BaAg2SiSe4 (I-42m, no. 121), cadmium substitutional on silver, 25% Cd doping | DFT-HSE06 | theoretical maximum gap around the Fermi energy 0.654 eV | theoretical E_gap (HOMO-LUMO) 0.000 eV [experiment: undoped BaAg2SiSe4 (tetragonal, I-42m): band gap 1.83 eV]